Simulation summary

Task: estimate the PBE+D3 result for a 2D slab of Al2BN3.
Answer: electron affinity 1.6 eV

Q: What does PBE give for trigonal caesium hexafluorohafnate in P-3m1, #164?
A: The computed band-gap energy is 7.6 eV.

Q: What does PBE give for tetragonal HfZr2O6 in I4/mmm, #139 (pressurized to 3 GPa)?
A: The cell volume per atom is 11 Å³/atom.

Task: estimate the WC result for hexagonal Nb3Te4 in P63/m, #176.
Answer: density of states N(E) averaged over approximately EF ± 0.4 eV 0.492 states/eV per atom

Task: estimate the LDA result for trigonal Sn4PtS10 in P-3m1, #164.
Answer: average electron effective mass 0.46 m_0

Task: estimate the HSE06 result for tetragonal ZrNbF6 in I4/mmm, #139 (using the ZrVF6 cell parameters).
Answer: computed band-gap energy 0.0 eV

Task: estimate the PBE+U result for orthorhombic Ca4V2O7 in Cmce, #64.
Answer: maximum atom-resolved spin moment 1.840 Bohr magnetons

Task: estimate the PBE result for triclinic Li3AlAs2Mo2O14 in P-1, #2 (+2.4% uniaxial deformation along [001]).
Answer: elastic strain energy 1.850 meV/atom and σ (uniaxial, tension positive) 2.387 GPa

Task: estimate the PBEsol result for tetragonal RuCo2Pt2Si10 in I4mm, #107 (pressurized to 12 GPa).
Answer: cell volume per atom 13 Å³/atom

In experiments on GaP0.5As0.5 (alloy, F-43m), the smallest direct gap is 2.04 eV (polycrystal, 1e+17 carriers per cm³, 300 K, electroreflectance).
Q: What does PBEsol+D3 give for orthorhombic Ga2PAs in Pmn21, #31?
A: The computed smallest valence-to-conduction band gap at the same k-point is 1.076 eV.

Task: estimate the PBEsol result for orthorhombic Cu6SnGa in Pmm2, #25.
Answer: density ρ 9.129 g/cc, avg. NN distance rNN 2.566 Å, lattice parameter a 4.241 Å, cell parameter along the b axis 5.339 Å, unit-cell parameter c 4.577 Å and average distance from the Ga site to its 12 nearest neighbors 2.615 Å

Task: estimate the RPBE+SOC result for hexagonal Ga3N2P in P63mc, #186.
Answer: density of states N(E) averaged over approximately EF ± 0.4 eV 0.059 states/eV per atom